1. Pt2Ru3Ta2 (space group C2/m): r²SCAN Ta 5d PDOS per atom integrated over occupied states 3.8, mean energy of the filled tantalum 5d states measured from the Fermi level -3.02 eV, Ru 4d PDOS per atom integrated over occupied states 7.2, mean energy of the filled ruthenium 4d states measured from the Fermi level -2.76 eV, Pt 5d PDOS per atom integrated over occupied states 8.8, mean energy of the filled platinum 5d states measured from the Fermi level -4.03 eV
2. sodium zinc arsenate (NaZnAsO4) (space group P6_3): HSE theoretical smallest direct band-gap energy Eg,dir 4.96 eV, theoretical fundamental gap including spin–orbit effects 4.96 eV
3. antifluorite IrK2Cl6: HSE theoretical smallest direct band-gap energy Eg,dir 1.38 eV
4. USbS4 (space group C2/m): r2SCAN+rVV10 mean atoms-in-molecules (AIM) basin volume for U 18.7 Å3, mean atoms-in-molecules (AIM) basin volume for Sb 20.3 Å3, mean atoms-in-molecules (AIM) basin volume for S 29.4 Å3
5. Rb5Ni2O4 (space group P-1): r²SCAN depth of the other spin channel's band edge below the valence band maximum 0.73 eV, opposite-spin conduction band edge above the CBM 0.93 eV
6. Ga6ZnMg (space group P4/mmm): r²SCAN real part of the dielectric constant at a wavelength of 633 nm -21, Im(ε) at 633 nm 38
7. Nb2Ta9 (space group C2/m): r²SCAN C_abs/V of a small sphere in water (400–700 nm) 18 μm²/μm³, C_abs/V of a small sphere in water (700–1350 nm) 3.7 μm²/μm³
8. Mn12Ti2P7 (space group P-6): r²SCAN density of states at the Fermi level 0.58 per eV per atom